Q: What does DFT (r2SCAN) give for intermetallic ZrPtSn (space group F-43m)?
A: The nearest-neighbour Pt–Sn distance is 2.76 Å and the nearest-neighbour Zr–Pt distance is 2.76 Å.

Task: estimate the DFT (r2SCAN) result for calcium gallium oxide (Ca3Ga2O6) (space group I4/mmm).
Answer: nearest-neighbour Ga–O distance 1.85 Å and nearest-neighbour Ca–O distance 2.23 Å

Q: What does DFT (r2SCAN) give for Ba6Y2W3O18 (space group R-3m)?
A: The nearest-neighbour W–O distance is 1.84 Å, the nearest-neighbour Y–O distance is 2.18 Å and the nearest-neighbour Ba–O distance is 2.73 Å.

Task: estimate the r²SCAN+rVV10 result for Ta5Se2 (space group I4/mmm).
Answer: nearest-neighbour Ta–Se distance 2.67 Å and nearest-neighbour Ta–Ta distance 2.86 Å

Q: What does r²SCAN+rVV10 give for rubidium iron sulfide (Rb3FeS3) (space group P2_1/c)?
A: The nearest-neighbour Fe–S distance is 2.25 Å and the nearest-neighbour Rb–S distance is 3.18 Å.

Task: estimate the r²SCAN+rVV10 result for BiTeSe (space group C2/m).
Answer: nearest-neighbour Bi–Se distance 2.68 Å and nearest-neighbour Te–Te distance 2.75 Å

Q: What does r²SCAN+U+rVV10 give for manganese palladium oxide (Mn2PdO6) (space group C2/m)?
A: The nearest-neighbour Mn–O distance is 1.90 Å and the nearest-neighbour Pd–O distance is 1.99 Å.

Q: What does r²SCAN+rVV10 give for Bi2Sb2Te3 (space group R-3m)?
A: The nearest-neighbour Bi–Bi distance is 3.03 Å and the nearest-neighbour Sb–Te distance is 3.03 Å.

Q: What does r²SCAN+rVV10 give for Rb2HgSnTe4 (space group I-42m)?
A: The nearest-neighbour Sn–Te distance is 2.78 Å, the nearest-neighbour Hg–Te distance is 2.89 Å and the nearest-neighbour Rb–Te distance is 3.70 Å.

Q: What does DFT (r2SCAN) give for barium gallium tantalum oxide (Ba2GaTaO6) (space group Fm-3m)?
A: The nearest-neighbour Ta–O distance is 2.00 Å, the nearest-neighbour Ga–O distance is 2.03 Å and the nearest-neighbour Ba–O distance is 2.85 Å.

Q: What does DFT (r2SCAN) give for lanthanum platinum oxide (La2PtO4) (space group Cmce)?
A: The nearest-neighbour Pt–O distance is 2.07 Å and the nearest-neighbour La–O distance is 2.35 Å.

Q: What does DFT (r2SCAN) give for niobium nitride (Nb4N5) (space group I4/m)?
A: The nearest-neighbour Nb–N distance is 2.08 Å.

Q: What does r²SCAN+U give for ramsdellite MnO2 (space group Pnma)?
A: The nearest-neighbour Mn–O distance is 1.88 Å.

Q: What does DFT (r2SCAN) give for Ca2Rb2Si3O9 (space group Pc)?
A: The nearest-neighbour Si–O distance is 1.60 Å, the nearest-neighbour Ca–O distance is 2.20 Å and the nearest-neighbour Rb–O distance is 2.79 Å.

Q: What does r²SCAN+U give for V2O5P (space group I4_1/amd)?
A: The nearest-neighbour P–O distance is 1.53 Å and the nearest-neighbour V–O distance is 2.05 Å.

Q: What does r²SCAN+rVV10 give for SnBa2Se2S2 (space group P2_1/m)?
A: The nearest-neighbour Sn–S distance is 2.39 Å, the nearest-neighbour Sn–Se distance is 2.50 Å and the nearest-neighbour Ba–S distance is 3.20 Å.

Q: What does DFT (r2SCAN) give for TaSrAsO6 (space group P312)?
A: The nearest-neighbour As–O distance is 1.84 Å, the nearest-neighbour Ta–O distance is 1.99 Å and the nearest-neighbour Sr–O distance is 2.55 Å.

Q: What does r²SCAN+rVV10 give for antimony trisulfide (space group C2/m)?
A: The nearest-neighbour Sb–S distance is 2.44 Å.

Task: estimate the r²SCAN+rVV10 result for Tl2TeS3 (space group Pnma).
Answer: nearest-neighbour Te–S distance 2.38 Å and nearest-neighbour Tl–S distance 3.06 Å

Q: What does DFT (r2SCAN) give for Ba3SrMg2Si4O14 (space group Cm)?
A: The nearest-neighbour Si–O distance is 1.60 Å, the nearest-neighbour Mg–O distance is 1.95 Å, the nearest-neighbour Sr–O distance is 2.52 Å and the nearest-neighbour Ba–O distance is 2.65 Å.

Task: estimate the DFT (r2SCAN) result for PrSr2SbO6 (space group P2_1/c).
Answer: nearest-neighbour Sb–O distance 1.99 Å, nearest-neighbour Pr–O distance 2.35 Å and nearest-neighbour Sr–O distance 2.52 Å

Q: What does r²SCAN+rVV10 give for In2Te5 (space group C2/m)?
A: The nearest-neighbour In–Te distance is 2.74 Å and the nearest-neighbour Te–Te distance is 3.04 Å.

Q: What does DFT (r2SCAN) give for Ca2ZnAsP (space group Cmc21)?
A: The nearest-neighbour Zn–P distance is 2.42 Å, the nearest-neighbour Zn–As distance is 2.64 Å and the nearest-neighbour Ca–P distance is 2.82 Å.

Q: What does DFT (r2SCAN) give for nadorite (PbSbO2Cl)?
A: The nearest-neighbour Sb–O distance is 2.10 Å, the nearest-neighbour Pb–O distance is 2.52 Å and the nearest-neighbour Pb–Cl distance is 3.14 Å.